Calculated properties

Task: estimate the r²SCAN result for Ni migration by the vacancy mechanism in AuAl2 (Fm-3m) (on Al's site, paired with a vacancy of Al) (remark: not checked against measurements; an upper bound; activation energies built on it missed their lab check).
Answer: 3D migration barrier 1.10 eV and highest transition-state energy among the impurity hops, referenced to the ground-state impurity–vacancy complex 1.03 eV

Q: What does HISS give for a Ge dangling bond (backed by two Si and one Ge) with B in place of the Ge near the interface of SiO2 on relaxed Si0.5Ge0.5(001) (z = 0.9 Å into Si0.5Ge0.5, with z = 0 at interface 1) (remark: one site in one model; shallow levels aren't counted)?
A: The energetically favoured charge state with EF at the top of the Si0.5Ge0.5 valence band is 0.00 e and the charge state with the lowest formation energy for EF at the CBM of Si0.5Ge0.5 is -1 e.

Q: What does optB86b-vdW on r2SCAN geometries give for Sn diffusion by exchange with a vacancy in hexagonal V2AlC (P63/mmc) (substituting for Al, as a complex with a vacant Al site) (remark: the same calculation in r2SCAN missed its lab check; diffusion in real samples may be far faster)?
A: The activation energy for diffusion including the vacancy formation energy relative to bulk aluminum is 3.30 eV.

Task: estimate the r²SCAN result for an isolated [2-1-10] nanowire with a diameter of 1.03 nm, made of hexagonal Ti (P63/mmc) (14-atom repeat unit) (remark: magnetic here, unlike the bulk, perhaps spuriously).
Answer: mean change in bond length after relaxation, relative to the as-cut structure -1.9 % and maximum internuclear distance across the wire 9.5 Å

Q: What does PBEsol on r2SCAN+rVV10 geometries give for Pb-substituted rutile TiO2 with interstitial hydrogen (16-f.u. supercell, 1 Pb_Ti, 2 H_i) (lowest-energy arrangement identified, zero stress, space group P1, ideal rutile cell setting with a ≤ b) (remark: not checked against measurements; the rutile cell can't hold a distortion that may lower it)?
A: The average BEC of Ti along a is 5.87 e, the average Born dynamical charge of Ti along b is 5.98 e, the average dynamical effective charge of titanium in the c direction is 6.99 e, the average BEC of Pb along a is 3.30 e, the average Born dynamical charge of Pb along b is 3.50 e and the average dynamical effective charge of lead in the c direction is 4.47 e.

Task: estimate the r2SCAN+rVV10 result for a shorted capacitor of polar (Pca21) Hf0.5Zr0.5O2 (111) between Ir(111) electrodes (6 cation planes thick, ordered alloy, fcc Ir strained to fit the film, abrupt single-domain model, polarization counted from cubic fluorite, with 1/2 N added for each outermost cation at its top interface, polarized toward the top interface, at the interface that the polarization points away from) (remark: not checked against measurements).
Answer: areal density of Zr(film)–Ir(electrode) contacts 13.3 per nm², length of the shortest contact between zirconium in the film and iridium in the electrode 3.07 Å and average contact length d_avg from zirconium in the film to iridium in the electrode 3.40 Å

Task: estimate the r2SCAN + transition-state theory result for H interstitial in amorphous In-Ga-O (In:Ga = 1:1) (mean over samples) (remark: a learned potential made the glass; the activation energy is too high, to judge by measurements).
Answer: log10 of the defect diffusivity in cm²/s, charge +1, 100 °C -18.7, log10 of the defect diffusivity in cm²/s, charge +1, 200 °C -15.0, log10 of the defect diffusivity in cm²/s, charge +1, 300 °C -12.7 and log10 of the defect diffusivity in cm²/s, charge +1, 400 °C -11.0

Task: estimate the HSE06 + transition-state theory with a kT/h prefactor result for Al2SiO5/GaN(0001) interface with a nearby oxygen vacancy (2.4 Å into the amorphous Al2SiO5 from interface 1, the Ga face, (0001), of GaN against Al2SiO5, total charge 0, reaction: Si-Si + H2 → Si-H + H-Si) (remark: one path at one site in one model; not checked against measurements).
Answer: log10 of the backward rate constant in s⁻¹, including ZPE correction, at 125 °C -18.8 and log10 of the backward rate constant in s⁻¹, including ZPE correction, at 400 °C -5.6

Q: What does r2SCAN on r2SCAN+rVV10 geometries give for a slab model of the orthorhombic Pca21 ZrO2 (101) surface (free-standing, 6 cation layers) (P ∥ c, 3 H2O(ads) per face and 1 H⁺ transferred (+ face → − face) per 37 Å² cell) (remark: not checked against measurements; the bare film is only metastable)?
A: The total adsorption energy E_ads of H2O per cell, referenced to the clean film (negative = exothermic) is -9.109 eV.

Task: estimate the r2SCAN+rVV10 result for a slab model of the orthorhombic Pca21 HfO2 (101) surface (free-standing, 8 cation layers) (polar axis: c, biaxial strain: +1.5%, adsorbates: none) (remark: not checked against measurements; it may have no barrier to the lower form; only metastable).
Answer: vacuum level offset ΔE_vac (positive polar face minus negative polar face) -1.61 eV

Q: What does HSE06 give for an Au dopant on a Ge site (AuGe) in triclinic ordered GeSe0.25S0.75 (P-1) (ordered alloy, 2i site coordinated by 2 S and 1 Se, mean distance 2.48 Å)?
A: The lowest stable charge state is -3 e.

Task: estimate the rev-vdW-DF2 result for CH3/Rh(211) with 1.7 acac nm⁻² preadsorbed (1.78 nm² cell, acac: acetylacetonate) (remark: this method missed its lab check on clean surfaces; the clean surface's cell may differ in width).
Answer: change in adsorption energy relative to the clean surface (positive = weaker binding) 0.01 eV

Task: estimate the rev-vdW-DF2 result for the conversion of adsorbed CH3CH2OH to adsorbed CH3CH2O plus adsorbed hydrogen on Ru(0001) covered beforehand by 1.3 COD per nm² (1.59 nm² cell, cod: 1,5-cyclooctadiene).
Answer: length of the breaking O-H bond in the transition state 1.43 Å, magnitude of the TS imaginary frequency with the slab atoms held fixed 913 cm-1, Bader charge on the adsorbate in the transition state (net) -0.42 e and zero-point vibrational energy correction to the forward reaction barrier -0.23 eV

Q: What does PBEsol give for Ba on C's site in 4H-SiC (P63mc) (4H polytype, hexagonal (h) C site, charge +2, 2 unpaired electrons) (remark: from a small supercell, whose images affect the defect strongly)?
A: The separation between the barium atom and each of its 4 nearest silicon atoms is 2.73 Å.

Q: What does rev-vdW-DF2//r2SCAN+rVV10 give for the etch step (*O)SiF3 + Cl(g) → *O• + SiClF3(g) (Cl• breaking the last Si-O back bond, from the Si side; once the site has reacted with 2 HF) on alpha-cristobalite SiO2 (101) surface bearing 4.9 F per square nanometre (cell area 1.63 nm²) (remark: not checked against measurements; without the halogen atom's spin-orbit coupling)?
A: The initial-state adsorption energy E_ads (negative values indicate binding) is -0.33 eV, the net reaction energy including product desorption, relative to the separated reactants is 1.09 eV and the ΔE_rxn (separated reactants → adsorbed products, before desorption) is 0.76 eV.

Task: estimate the r2SCAN ΔSCF on r2SCAN+rVV10 geometries result for an N atom (in C3H8N; bonded to 2 C, and to Al of the surface) of reacted Hf(NEtMe)4 (split into C9H24HfN3 (on Al and N) and C3H8N (on Al)) on bare AlN(10-10) surface (coverage 0.59 × 10¹⁴ cm⁻²) (remark: its lab check passed, but had no case like this; other products may be lower).
Answer: N 1s BE (vs. E_vac of the adsorbate-free surface, one-point calibration to experiment) 402.74 eV, N 1s binding energy shift relative to the substrate peak 1.63 eV, N 1s XPS shift due to initial-state effects, measured from the substrate's own peak 1.30 eV and final-state term of ΔEB(N 1s) relative to the substrate peak 0.33 eV

Task: estimate the transition-state theory on r2SCAN+rVV10 result for the etch step *WOCl2 + *Cl → WOCl3(g) (the W is an adatom, and takes Cl from the terrace) on W(110) with 5.3 Cl per nm² on its terrace (1.13 nm² cell) (remark: not checked against measurements; a higher saddle may lie on the way; the products lie above the transition state; the saddle may be that of another motion).
Answer: log10(k/s⁻¹) for barrier crossing at 25 °C 5.5, log10(k/s⁻¹) for barrier crossing at 250 °C 8.5 and log10(k/s⁻¹) for barrier crossing at 600 °C 10.0

Q: What does r²SCAN give for an interfacial N dangling bond backed by three Ga, with F added, in HfO2/GaN(0001) (interface 2 (HfO2 on N-polar GaN(000-1)), 1.2 Å into the GaN) (remark: one site in one model; the site was built around H, so may be tight; a lower structure may be missing; the passivant doesn't stay bonded at the defect; the defect moves or rebonds away from this site; not checked against measurements)?
A: The binding energy of F relative to an interstitial F 5.1 Å into the GaN, EF at the VBM of GaN (positive = bound) is 2.96 eV.

Q: What does LAK on r2SCAN geometries give for a Zn atom (bonded to 3 O; to 4 O without the defect; 2.12 Å from the defect) at an O vacancy (charge +2; the missing O was bonded to 1 Ga and 2 Zn; nearest metals Zn at 2.1 Å, Zn at 2.1 Å, Ga at 2.5 Å, Zn at 2.9 Å and Zn at 3.3 Å) in amorphous oxide of Ga and Zn in the atomic ratio 1:2 (remark: such values missed their lab check; a learned potential made the glass; includes a lasting rearrangement of the glass)?
A: The C_Q(⁶⁷Zn) is 45.2 MHz.

Task: estimate the rev-vdW-DF2 result for N2 adsorbed on Mo(110) precovered with 2.9 (CH3)3CN per nm² (1.75 nm² cell) (remark: this method missed its lab check on clean surfaces).
Answer: binding energy to the surface (negative if bound) -1.49 eV

Q: What does r2SCAN+rVV10 give for an individual tungsten adatom on a two-monolayer pseudomorphic zinc film on Cu(111) (remark: not checked against measurements; the adatom is metastable, as it's lower once it enters or rearranges the surface; functionals disagree on its spin; the added element's arrangement is assumed)?
A: The lowest hopping diffusion barrier is 0.740 eV.

Q: What does transition-state theory on RPBE with r2SCAN+rVV10's prefactor give for a H adatom on Al(110) (remark: the same calculation in r2SCAN+rVV10 missed its lab check on barriers)?
A: The surface-diffusion hop rate per path, lowest-barrier direction, 25 °C is 2.1e+08 s⁻¹, the surface-diffusion hop rate per path, lowest-barrier direction, 100 °C is 1.8e+09 s⁻¹, the surface-diffusion hop rate per path, lowest-barrier direction, 250 °C is 2.1e+10 s⁻¹ and the surface-diffusion hop rate per path, lowest-barrier direction, 400 °C is 8.5e+10 s⁻¹.

Task: estimate the HSE06 on r2SCAN geometries result for an interstitial Tl atom in fluorinated silicate glass (SiOF) containing 7% F (ensemble mean over amorphous models, lowest-energy site in each) (remark: not checked against measurements; the glass is a bond-switching model).
Answer: ε(+/0) − Ev 6.30 eV

Task: estimate the r²SCAN result for Mg on Zn's site next to interstitial Li in wurtzite ZnO (P63mc) (charge +1, Cs symmetry, atom: the defect's Li, with 3 O and 6 Zn as neighbours).
Answer: highest single-atom vibrational wavenumber with all other atoms frozen 512 cm-1, Einstein wavenumber along the intermediate principal axis (all other atoms fixed) 505 cm-1 and Einstein wavenumber along the softest principal axis (all other atoms fixed) 422 cm-1